{"compound": "ordered Hf₀.₅Zr₀.₅O₂", "space_group": "Pc, no. 7", "system": "substitutional La on the Hf site (La(Hf)), polar orthorhombic phase, Hf and Zr in alternate (001) planes, charge +1, spin 1, about C1 symmetry, nucleus: Zr with 7 O at 2.03 to 2.28 Å, 7.62 Å from the atom with the most spin", "method": "PBEsol on HSE06 geometries", "remark": "a lower, rearranged state exists; the defect's images may have set the spin's place; the isotropic part is numerically unsure by about 3 MHz; the isotropic part lacks core polarization", "isotropic ⁹¹Zr hyperfine coupling a [MHz]": -3.98}
{"compound": "m-zirconium(IV) oxide", "system": "N–vacancy complex (N(O)–V(O)), charge 0, spin 1/2, on the O site with 4 Zr at a mean 2.21 Å and the O site with 3 Zr at a mean 2.09 Å, about C1 symmetry, nucleus: Zr with 5 O at 2.09 to 2.18 Å and 1 N at 2.12 Å, 4.14 Å from the atom with the most spin", "method": "DD-PBE0 on HSE06 geometries", "remark": "hardly checked against measurements for such a metal; much of the isotropic part may be the PAW potential's error; the isotropic part is numerically unsure by about 3 MHz; the orbital term is left out, and may be large; the isotropic part lacks core polarization", "isotropic ⁹¹Zr hyperfine coupling a [MHz]": -30.4}